Simulation summary

At the EV93 level, Fe2Pt (Fd-3m, #227) (parallel spin configuration) shows a near-Fermi-level density of states (DOS, window half-width ≈ 0.2 eV) of 0.719 states/eV per atom and a largest on-site spin moment of 2.522 Bohr magnetons.
According to GGA-PBEsol, MgLa3N (Pmmm, #47) (under biaxial strain of -2% in the (010) plane) has a near-Fermi-level density of states (DOS, window half-width ≈ 0.2 eV) of 1.070 states/eV per atom, a ΔE vs. the undeformed cell of 4.940 meV per atom and an average in-plane stress (tensile positive) of -1.518 GPa.
At the HSE level, TiSi (P213) shows a near-Fermi-level density of states (DOS, window half-width ≈ 0.2 eV) of 0.651 states/eV per atom.
According to DFT-LDA, TiS (P-6m2) (+0.8% biaxial strain in the (11-20) plane) has a near-Fermi-level density of states (DOS, window half-width ≈ 0.2 eV) of 0.212 states/eV per atom and an average band velocity magnitude at E_F of 2.040 10⁵ m/s.
At the DFT-LDA level, Ni6SiSb (P4/mmm, #123) shows a near-Fermi-level density of states (DOS, window half-width ≈ 0.2 eV) of 0.520 states/eV per atom.
According to GGA-PBEsol, Ca2In (Cmcm, #63) (under 1.5 GPa pressure) (remark: doubtful) has a near-Fermi-level density of states (DOS, window half-width ≈ 0.2 eV) of 0.749 states/eV per atom.
At the AM05 level, Co7Al (Fm-3m, #225) shows a near-Fermi-level density of states (DOS, window half-width ≈ 0.2 eV) of 1.377 states/eV per atom, a spin polarization near E_F of -70.09 % and a largest on-site spin moment of 1.743 Bohr magnetons.
At the PBEsol+SOC level, Ni4In (Imma) shows a near-Fermi-level density of states (DOS, window half-width ≈ 0.2 eV) of 1.121 states/eV per atom, a largest on-site spin moment of 0.288 Bohr magnetons and a maximum absolute local orbital moment of 0.021 Bohr magnetons.